Compound & System & Functional & Remark & Fermi contact term for ¹¹⁵In [MHz] & ¹¹⁵In A-tensor principal value (smallest by absolute value) [MHz] & Middle eigenvalue of the In-115 hyperfine matrix (ordered by magnitude) [MHz] & A_max(¹¹⁵In) (hyperfine principal value of largest magnitude) [MHz] \\
\hline
amorphous InGaZnO₄ with a low mass density of 4.75 g cm⁻³ & In atom (neighbours O at 2.09, 2.16, 2.18, 2.35 and 2.39 Å; nearest metal In at 3.15 Å; 2.32 Å from the defect) at an O vacancy (charge +1; the missing O was bonded to 3 In and 1 Ga; nearest metals In at 2.3 Å, Ga at 2.3 Å, In at 2.4 Å, In at 2.5 Å and In at 3.6 Å) & r2SCAN meta-GGA & not checked against measurements; a learned potential made the glass; this method's Ga and In couplings were 30 to 70% too small in two measured radicals; the isotropic part lacks core polarization; this form is never the stable one in HSE06 & 1007 & 961 & 963 & 1099 \\